r2SCAN+rVV10 gives Ca$_{3}$Te$_{2}$S in P$\bar{3}$m1 a G-modulus of 31.3 GPa, a modulus of elasticity of 76.9 GPa, a Poisson coefficient of 0.23, a density of 3.93 g/cm^3, an inverse volume compressibility of 47.3 GPa and a Ranganathan–Ostoja-Starzewski anisotropy index of 0.40. r²SCAN predicts that PdCu$_{14}$Si in Amm2 has an electron occupation of the 4d subshell per palladium atom of 9.4, a Pd 4d-band center vs. E$_{F}$ (occupied states) of -3.84 eV, an electron occupation of the 3d subshell per copper atom of 9.8, a Cu 3d-band center vs. E$_{F}$ (occupied states) of -3.07 eV, an electron occupation of the 3p subshell per silicon atom of 3.3 and a Si 3p-band center vs. E$_{F}$ (occupied states) of -4.68 eV.